DFT results

At the MACE-MPA-0 (machine-learned potential) level, BiSbCr2O6 (R3) (remark: doubtful: the cell and its end members may not have kept one structure) shows an energy of mixing from BiCrO3 and SbCrO3 in the R32 structure of -2.929 meV/atom.